First-principles data

Compound  Symmetry  System  Functional  Remark  Change in relaxed ideal work of fracture per Os atom (energy at the new surface minus that in the bulk, negative if embrittling) [eV]  Relative change in relaxed W_sep vs. the pure crystal [%]
aluminum  No. 225  (111) cleavage with Os replacing Al atoms at the fracture plane, 3.63 Os per nm² or 1 per 4 primitive cells of the plane, neutral cell, cut between atomic planes 2.30 Å apart  DFT-r2SCAN  this method missed its lab check  0.48  14.8